Be segregant at the Σ3 (112)[1-10] STGB in bcc Mo, one impurity atom per 0.73 nm² / RPBE (remark: only its sign in r2SCAN was checked against measurements) / ΔW_sep per solute atom (Rice-Wang), as-cleaved solute site, negative for embrittlement -0.67 eV
gold segregated at the Mo(110)∥TiN(001) coincidence interface, Γ = 1/0.84 atoms/nm², 12:10 interface supercell, twisted by 26.2°, TiN lattice strained -1.9% and -4.1% / GGA-PBEsol (remark: the same calculation in r2SCAN missed its lab check; an idealized interface, with no sites tried inside the TiN; the fracture surfaces are metastable) / solute-induced change in the work of separation per solute atom in the Rice-Wang model, solute on the TiN side after fracture (negative = embrittling) 1.10 eV
W substituting for Al at the Al3Sc(111)/N-terminated WC-type TaN(0001) coincidence interface, Γ = 1/0.87 atoms/nm², 1:4 interface supercell, twisted by 0°, TaN lattice strained -1.6% and -1.6% / RPBE (remark: the same calculation in r2SCAN missed its lab check; an idealized interface, with no sites tried inside the TaN; a lower, rearranged form isn't counted; the conductor would break within itself first; the fracture surfaces are metastable) / solute-induced change in the work of separation per solute atom in the Rice-Wang model, solute on the Al3Sc side after fracture (negative = embrittling) 0.39 eV
sulfur impurity at the (20-21)[1-210] symmetric tilt boundary in hexagonal close-packed ruthenium, one impurity atom per 0.72 nm² / GGA-PBEsol (remark: only its sign in r2SCAN was checked against measurements) / ΔW_sep per solute atom (Rice-Wang), solute at the most stable site of either fracture surface, negative for embrittlement -3.38 eV
calcium at the coincidence-lattice interface of copper (111) with the nitrogen-terminated (111) face of TiN, Γ = 1/0.66 atoms/nm², 4:3 interface supercell, twisted by 30°, TiN lattice strained -2.4% and -2.4% / RPBE (remark: the same calculation in r2SCAN missed its lab check; an idealized interface, with no sites tried inside the TiN; may depend strongly on the coverage; the two sides sheared, so it depends on the coverage) / solute-induced change in the work of separation per solute atom in the Rice-Wang model, solute on the TiN side after fracture (negative = embrittling) -2.65 eV
Cu segregant at the N-terminated Mo(110)/WC-type TaN(0001) coincidence interface, Γ = 1/1.05 atoms/nm², 15:14 interface supercell, twisted by 0.4°, TaN lattice strained 1.4% and -0.7% / RPBE (remark: the same calculation in r2SCAN missed its lab check; an idealized interface, with no sites tried inside the TaN; the fracture surfaces are metastable) / solute-induced change in the work of separation per solute atom in the Rice-Wang model, solute on the TaN side after fracture (negative = embrittling) -0.09 eV
interstitial C atom at the Σ5 (310)[001] symmetric tilt boundary of L1₂ Al3Sc, one impurity atom per 1.06 nm² / r²SCAN (remark: not checked against measurements) / ΔW_sep per solute atom (Rice-Wang), as-cleaved solute site, negative for embrittlement -0.01 eV / ΔW_sep per unit area, no solute redistribution after cleavage 0.00 J/m^2 / bulk-to-free-surface segregation energy of an interstitial solute in Al3Sc, solute left as cleaved (negative ⇒ segregation favoured) -0.88 eV
P substituting for Si at the coincidence interface of tetragonal MoSi2(110) with N-terminated TiN(111), Γ = 1/0.71 atoms/nm², 4:9 interface supercell, twisted by 0.1°, TiN lattice strained 0.9% and 0.6% / GGA-PBEsol (remark: the same calculation in r2SCAN missed its lab check; an idealized interface, with no sites tried inside the TiN; the fracture surfaces are metastable) / solute-induced change in the work of separation per solute atom in the Rice-Wang model, solute on the MoSi2 side after fracture (negative = embrittling) -0.90 eV
Ta_Al substitution at the CSL Σ5 (310)[001] symmetric tilt boundary in θ CuAl2, one impurity atom per 0.91 nm² / GGA-PBEsol (remark: not checked against measurements) / ΔW_sep per solute atom (Rice-Wang), as-cleaved solute site, negative for embrittlement 0.57 eV
Ru segregated at the Σ9 (221)[1-10] symmetric tilt grain boundary in fcc Rh, one impurity atom per 0.87 nm² / GGA-PBEsol (remark: only its sign in r2SCAN was checked against measurements) / ΔW_sep per solute atom (Rice-Wang), solute at the most stable site of either fracture surface, negative for embrittlement -0.05 eV